r²SCAN predicts that a Ga atom (bonded to 4 O; 3.14 Å from the defect) at an O vacancy holding two H (charge +2; as one H on metal and a hydroxyl; the missing O was bonded to 2 Ga and 1 Zn; nearest metals Zn at 1.7 Å, Ga at 1.8 Å, Ga at 3.1 Å, Ga at 3.3 Å and Ga at 3.3 Å) in amorphous Ga-Zn mixed oxide with a molar Ga-to-Zn ratio of 2:1 (remark: such values missed their lab check; a learned potential made the glass; includes a lasting rearrangement of the glass) has a gallium-71 quadrupolar coupling C_Q of 14.3 MHz and a η_Q of 0.60.
harmonic transition-state theory on r2SCAN+rVV10//rev-vdW-DF2 predicts that the reaction Co(iPr-dad)2* → Co(CH3CH(CH3)NCHCNCH(CH3)CH3)(iPr-dad)* + H* on Si-terminated CoSi2(111) precovered with 4.0 I per nm² (1.49 nm² cell, iPr-dad: 1,4-diisopropyl-1,4-diazabutadiene) (remark: the same calculation in rev-vdW-DF2 missed its lab check on clean surfaces' barriers; may be too fast, as any rise to the separated fragments isn't counted) has a decadic logarithm of the forward rate coefficient in s⁻¹ at 200 °C of 7.7, a decadic logarithm of the forward rate coefficient in s⁻¹ at 300 °C of 8.6, a decadic logarithm of the forward rate coefficient in s⁻¹ at 400 °C of 9.3 and a log₁₀ of the reaction probability per gas-surface collision at 300 °C, without blocking by the layer of -5.4.
ωB97M-V/C-PCM//B3LYP-D4 gives the aqueous cleavage of the Si-H bond of SiH(NH2)2-H (a cluster model of hydrogen-rich nitride or polysilazane) by water (3 further explicit waters, in pure water, associative path) (remark: this method missed its lab check; another path, with a much lower barrier, may be taken instead) an activation free energy at 25 °C (largest rise from the reactants or any earlier minimum) of 76.4 kJ mol⁻¹ and a log10 of the pseudo-first-order Eyring rate constant per bond in s⁻¹ at 25 °C in pure water of -0.6.
r2SCAN+rVV10//rev-vdW-DF2 gives the reaction Al(N(CH3)2)3* → Al(N(CH3)2)2* + N(CH3)2* on Al-terminated RuAl(100) precovered with 2.5 (Cp) per nm² (lateral cell area: 1.61 nm²) (remark: the same calculation in rev-vdW-DF2 missed its lab check on clean surfaces' barriers; it binds differently on the clean surface) a change in apparent activation energy relative to the clean surface, both measured from the gas phase of 2.20 eV.
r2SCAN+rVV10 gives the polar Pca2₁ phase of HfO2 with 6.25 cat.% In and compensating vacancies on 1.56% of O sites (Hf30In2O63 SQS (one configuration), (111) film strained biaxially by 0%, collective polarization reversal, o-t-o path) a mean anion travel with respect to the cation sublattice of 0.543 Å and a path-averaged Z* per anion of -1.95 e.
r²SCAN gives H_i in a-In-Hf-Zn-O (In:Hf:Zn = 3:1:2) (defect charge -1, Zn–H bond of 1.53 Å, H to nearest O 2.51 Å) (remark: a learned potential made the glass; this method's wavenumbers just missed their lab check) a top harmonic frequency among the H vibrations of 1884 cm⁻¹ and a Bader net charge on hydrogen of -0.38 e.
ωB97X-D3(BJ) gives gaseous Mo(acac)3⁻ (triplet, anion of: tris(acetylacetonato)molybdenum) a charge on the Mo atom from Hirshfeld population analysis (HPA) of 0.64 e, a least positive Hirshfeld charge on one acetylacetonato ligand of -0.85 e, a most positive Hirshfeld charge on one acetylacetonato ligand of -0.40 e, a Hirshfeld spin density on Mo of 2.27, a lowest Hirshfeld spin population on one acetylacetonato ligand of -0.57 and a highest Hirshfeld spin population on one acetylacetonato ligand of 0.15.
r2SCAN on r2SCAN+rVV10 geometries gives a W atom (bonded to 6 C) of intact adsorbed W(CO)6 on bare (101) surface of anatase TiO2 (adsorbate coverage of 0.86 per nm²) a Bader charge on W in the ground state of 1.57 e, a Bader charge of W with the core hole (hole charge included) of 1.32 e and an extra electrons in the adsorbate's Bader volumes with the core hole relative to the ground state (overestimate of charge transfer) of 0.07.
r²SCAN predicts that Si on In's site next to a vacancy of Ga in CuAu-I ordered InGaAs2 (P-4m2) (In and Ga in alternate (001) planes (the real alloy is mostly random), charge -2) (remark: such values missed their lab check; one k-point can split like atoms by about 0.3 eV) has an As 3d binding energy shift relative to defect-free bulk in the initial-state approximation (single atom 4.3 Å from the defect centre) of 0.08 eV.
rev-vdW-DF2 predicts that an ordered monolayer of the amine C18H39N (R-NH2 → RNH2*, R = octadecyl) on clean Cu(110) single-crystal surface (5.58 molecules/nm², 1 per cell) (remark: this kind of calculation missed its lab check; such tilts were far too large) has an angle between the chain axis and the surface normal of 20 °.
r2SCAN on HSE06 geometries predicts that Y on Zr's site next to Y on Zr's site in ZrSiO4 (I41/amd) (charge -1, spin 1/2, about Cs symmetry, nucleus: Y with 8 O at 2.22 to 2.47 Å, part of the defect, 2.47 Å from the atom with the most spin) has a net spin within the atom's Voronoi cell of -0.004 electrons.
r2SCAN molecular dynamics gives the recoil ejection of SiBr from the surface of dimerized Si(100) (2×1) with a single Br chemisorbed on every dimer atom (17.36 eV of recoil energy imparted along the outward normal to the entire SiBr moiety, attached via 3 Si–Si bonds with its Si lying 2.10 Å beneath the topmost atom, 1.18 nm² simulation cell, 0 K, single run) a ΔE_pot at 77.09 fs of 8.23 eV, a ΔE_pot at 90.5 fs of 8.71 eV and a ΔE_pot at 103.54 fs of 8.65 eV.
r2SCAN+rVV10 predicts that a shorted capacitor of polar (Pca21) HfO2 (001) between Ti-ended TiN(111) electrodes (8 cation planes thick, rock-salt TiN strained to fit the film, abrupt single-domain model, polarization counted from cubic fluorite, with 1/2 O removed and 1/2 F added for each outermost cation at its top interface, at the bottom electrode) (remark: this method missed its lab check; includes any change in the interface's bonding) has an n-type SBH difference between polarization states (away from minus toward the electrode) of -0.19 eV and an effective screening length of the metal–ferroelectric interface of -0.016 Å.
HISS gives the barium-fluorine pair (Ba_Hf–F_O) in monoclinic HfO2 (3-coordinate O site, mean O–Hf bond length 2.08 Å, spin-only moments 1 μB (charge -2) and 0 μB (charge -3)) (remark: it has rearranged away from the named sites; one charge is never the lowest (negative U); such barriers missed their lab check, and real ones can be far lower) a classical electron-capture energy barrier from the crossing of the configuration-coordinate curves, initial charge -2 of 0.11 eV and an activation barrier for capture of an electron at charge -2, Marcus model of 0.11 eV.
r2SCAN molecular dynamics predicts that one impact of a neutral 5 eV O atom on clean (100) surface of TiN (incident along the normal, aimed at a point 0.1 Å from the highest Ti atom, on a line that passes 0.10 Å from Ti 0.2 Å below the top and 0.10 Å from N 2.2 Å below the top, slab at 0 K) (remark: the total energy wasn't well conserved; one trajectory, not a mean) has a kinetic energy of all atoms neither sputtered nor reflected at the end of the run (104 fs) of 0.82 eV, a final potential energy gain after 104 fs of 1.55 eV and an energy dissipated by the damping representing the surrounding solid by the end of the 104 fs run of 0.10 eV.
r2SCAN molecular dynamics predicts that the recoil ejection of Br from the surface of initially bare Ge(100), with buckled dimers (p(2×2)), then modified (added HBr: 1.6 per nm²) (kick along the outward normal to the Br atom, which has 1 Br-Ge bond to the surface and is outermost, 1.28 nm² cell at 0 K, one trajectory after a recoil of 3.871 eV) has a ΔE_pot at 18.39 fs of 0.71 eV, a ΔE_pot at 38.19 fs of 1.54 eV, a ΔE_pot at 62.39 fs of 2.23 eV, a ΔE_pot at 90.99 fs of 2.74 eV and a ΔE_pot at 128.39 fs of 3.03 eV.